Formula, System, experimental value, Method, Result
niobium (Nb), "(111) surface, d_slab = 5.6 Å", "bulk Nb (Im-3m): band gap = 0 eV (a metal, no gap)", rev-vdW-DF2, calculated VBM–CBM gap 0.00 eV
HfSn₂, "(0001) slab, ≈13 Å thick, Sn → Pb substitution at the outermost Sn sites", -, PBEsol, N(E) within ~0.2 eV of EF 0.698 states/eV per atom